{"compound": "surface reaction TiF4* + AlH3* → AlH3F* + TiF3* on the Al-terminated γ-TiAl(110) surface", "method": "RPBE//rev-vdW-DF2", "ΔE‡ from the separately adsorbed reactants [eV]": 0.64}
{"compound": "Langmuir–Hinshelwood step cyclo[C(C(CH3)2)CHCHC(CH3)(O)CHCH](a) + O(a) → cyclo[C(C(CH2)(CH3))CHCHC(CH3)(O)CHCH](a) + OH(a) over Ru(10-11)", "method": "RPBE//rev-vdW-DF2", "ΔE‡ from the separately adsorbed reactants [eV]": 1.29}
{"compound": "CH3N(CH3)CH2C(CH3)O + O → CH3N(CH3)CH2C(CH2)O + OH reaction with all species adsorbed on Cu(111)", "method": "RPBE//rev-vdW-DF2", "remark": "a lower minimum lies just before the saddle", "ΔE‡ from the separately adsorbed reactants [eV]": 0.36}
{"compound": "the reaction CHCHCHCH(CH)O* + O* → CHCHCHCH(C)O* + OH* on Mo(111)", "method": "r2SCAN+rVV10//rev-vdW-DF2", "remark": "the same calculation in rev-vdW-DF2 missed its lab check", "ΔE‡ from the separately adsorbed reactants [eV]": 1.10}
{"compound": "elementary step cyclo[C(CHCH)CCHCHCH]* + O* -> cyclo[C(CCH)CCHCHCH]* + OH* on the Rh(211) surface", "method": "optB88-vdW//rev-vdW-DF2", "remark": "the same calculation in rev-vdW-DF2 missed its lab check", "ΔE‡ from the separately adsorbed reactants [eV]": 1.44}
{"compound": "reaction Co(tmeda)(C2H5)Cl* + H* → Co(tmeda)Cl* + C2H6* on Al/Co-terminated CoAl(110)", "system": "tmeda: tetramethylethylenediamine", "method": "optB88-vdW//rev-vdW-DF2", "remark": "the same calculation in rev-vdW-DF2 missed its lab check; the program warned about an electronic state", "ΔE‡ from the separately adsorbed reactants [eV]": 1.01}
{"compound": "Ti(NH)Cl* + H* → Ti(NH)* + HCl* on TiN(100) (N/Ti termination)", "method": "rev-vdW-DF2", "remark": "this method missed its lab check; the saddle is only one stage's, and another may be higher; freeing the products takes more than this barrier; a lower minimum lies just before the saddle; DFT didn't follow the whole path; a reactant or product has no intact minimum", "ΔE‡ from the separately adsorbed reactants [eV]": 2.38}
{"compound": "MoO2Br2* + SiCl3* -> MoO2Br* + SiBrCl3* on Si-terminated tetragonal MoSi2 (112)", "method": "RPBE//rev-vdW-DF2", "remark": "further bonds break past the saddle", "ΔE‡ from the separately adsorbed reactants [eV]": 1.00}
{"compound": "Ni(CH3)Cl* + H* → NiCl* + CH4* on NiAl(110) (Al/Ni termination)", "method": "rev-vdW-DF2", "remark": "this method missed its lab check; the saddle is only one stage's, and another may be higher; DFT didn't follow the whole path", "ΔE‡ from the separately adsorbed reactants [eV]": 0.40}
{"compound": "elementary step NbCl5(ads) + Si(ads) → NbCl4(ads) + SiCl(ads) on the Si-terminated (10-12) surface of NbSi2", "method": "optB88-vdW//rev-vdW-DF2", "remark": "the same calculation in rev-vdW-DF2 missed its lab check; the saddle has no imaginary mode on a rigid slab", "ΔE‡ from the separately adsorbed reactants [eV]": 1.14}
{"compound": "reaction Ir(EtCp)(cod)* + O* → Ir(cyclo[C(CHCH3)CHCHCHCH])(cod)* + OH* on Ir(111)", "system": "cod: 1,5-cyclooctadiene", "method": "optB88-vdW//rev-vdW-DF2", "remark": "the same calculation in rev-vdW-DF2 missed its lab check", "ΔE‡ from the separately adsorbed reactants [eV]": 1.30}
{"compound": "reaction between surface-bound Ta(NH2)F4 and one hydrogen adatom to give Ta(NH2)F3 and HF, both adsorbed, on the N-terminated (10-11) face of epsilon-phase TaN", "method": "RPBE//rev-vdW-DF2", "remark": "a reactant or product has no intact minimum", "ΔE‡ from the separately adsorbed reactants [eV]": 2.15}
{"compound": "the reaction Rh(C2H5)Cl2* + H* → RhCl2* + C2H6* on Al/Rh-terminated RhAl(110)", "method": "optB88-vdW//rev-vdW-DF2", "remark": "the same calculation in rev-vdW-DF2 missed its lab check", "ΔE‡ from the separately adsorbed reactants [eV]": 0.83}
{"compound": "Co(CH2CHCH2)(CO)3(a) + H(a) → Co(CO)3(a) + CH3CHCH2(a) on CoSi2(111) (Si-terminated)", "method": "r2SCAN+rVV10//rev-vdW-DF2", "remark": "the same calculation in rev-vdW-DF2 missed its lab check; an adsorbed state has a lower form, perhaps behind a barrier; the path may rise further; a lower path, on which other bonds change too, may exist; only an estimate, as no saddle converged", "ΔE‡ from the separately adsorbed reactants [eV]": 0.94}
{"compound": "NH* + O* → OH* + N* step on the Al/Ir-terminated (110) facet of IrAl", "method": "r2SCAN+rVV10//rev-vdW-DF2", "remark": "the same calculation in rev-vdW-DF2 missed its lab check", "ΔE‡ from the separately adsorbed reactants [eV]": 1.74}
{"compound": "reaction RuCp2* + H* → Ru(Cp)* + CpH* on Al-terminated RuAl(100)", "method": "rev-vdW-DF2", "remark": "this method missed its lab check; the path may rise further; only an estimate, as no saddle converged", "ΔE‡ from the separately adsorbed reactants [eV]": 1.71}